elementary step CH3OH* → CH2OH* + H* on CO-covered Mo(321) with 9.0 preadsorbed CO per nm², slab cell with a surface area of 1.11 nm² by optB88-vdW//rev-vdW-DF2 (remark: the same calculation in rev-vdW-DF2 missed its lab check on clean surfaces' barriers; the layer has a lower arrangement that the search missed; the search may have missed a lower arrangement of the layer) → activation barrier from the adsorbed reactant 1.48 eV, energy of the transition state less that on the clean surface, both relative to the gas 0.55 eV
Hf(NH)I3* → HfNI3* + H* on Hf/N-terminated HfN(100) by rev-vdW-DF2 (remark: this method missed its lab check) → activation barrier from the adsorbed reactant 1.78 eV
cyclo[CH(O)CHCH2CH2CHCH]* → cyclo[CH(O)CHCHCH2CHCH]* + H* on Ir(100) by optB88-vdW//rev-vdW-DF2 (remark: the same calculation in rev-vdW-DF2 missed its lab check) → activation barrier from the adsorbed reactant 0.45 eV
reaction Al(acac)(CH3)* → Al(acac)* + CH3* on Al-terminated NiAl(100), acac: acetylacetonate by RPBE//rev-vdW-DF2 → activation barrier from the adsorbed reactant 1.16 eV
reaction Ru(Me-amd)2(CO)2* → Ru(Me-amd)2(CO)* + CO* on Al-terminated RuAl(100) precovered with 14.9 Al per nm², 1.61 nm² cell, Me-amd: N,N'-dimethylacetamidinate by RPBE//rev-vdW-DF2 (remark: the surface itself rearranges; the saddle has no imaginary mode on a rigid slab; the layer is metastable; an earlier saddle may be higher; the reactant is unbound in this method, so this means little) → activation barrier from the adsorbed reactant 1.98 eV
reaction Cu(acac)2* → Cu(CH3C(O)CHC(CH2)O)(acac)* + H* on Al-terminated θ-CuAl2(001), acac: acetylacetonate by r2SCAN+rVV10//rev-vdW-DF2 (remark: the same calculation in rev-vdW-DF2 missed its lab check; the surface itself rearranges; it probably has a faster way to split) → activation barrier from the adsorbed reactant 1.38 eV
the reaction Al(iPr-amd)Cl2* → Al(iPr-amd)Cl* + Cl* on Al/Cu-terminated η2-CuAl(001) (axes b < c < a), iPr-amd: N,N'-diisopropylacetamidinate by optB88-vdW//rev-vdW-DF2 (remark: the same calculation in rev-vdW-DF2 missed its lab check) → activation barrier from the adsorbed reactant 0.00 eV, energy of the transition state relative to the gas-phase reactant -1.84 eV
Ta(CH3)(NH)Cl(ads) → Ta(NH)Cl(ads) + CH3(ads) on ε-TaN(10-11) (N termination) by optB88-vdW//rev-vdW-DF2 (remark: the same calculation in rev-vdW-DF2 missed its lab check) → activation barrier from the adsorbed reactant 0.84 eV